DFT results

[HSE06] SnGeSe2 (space group Pmn21), +1% uniaxial strain along [100]: calculated Eg (direct) = 1.317 eV